{"compound": "Ta4As3P", "space_group": "C2", "system": "neutral Ta vacancy (site 2 of 3), 32-atom cell", "method": "r²SCAN", "average outward relaxation of the first-neighbor shell around the defect [Å]": -0.045, "largest displacement magnitude among host-lattice atoms [Å]": 0.110}